HSE06 run on Zn substituting for Al near the a-Al2O3/a-InGa3Zn2O8 interface, z = 0.2 Å into a-Al2O3 (z = 0 at interface 2), bonding neighbors: 4 O (remark: one site in one model; shallow levels aren't counted) finished: thermodynamically stable charge state with EF at the valence band maximum of amorphous InGa3Zn2O8 = 1 e, defect charge state with the Fermi level at the conduction band edge of amorphous InGa3Zn2O8 = -1 e
HSE06 run on interstitial O near the interface of amorphous HfO2 on amorphous InGa3Zn2O8, 3.1 Å into the amorphous HfO2 from interface 1, bonded to 1 Hf + 2 O at charge +2, bonded to 4 Hf at charge -2 (remark: one site in one model; shallow levels aren't counted; includes a wider rearrangement of the stack; the defect moves or rebonds away from this site; its depth differs with its charge) finished: thermodynamically stable charge state with EF at the valence band maximum of amorphous InGa3Zn2O8 = 2 e, defect charge state with the Fermi level at the conduction band edge of amorphous InGa3Zn2O8 = -2 e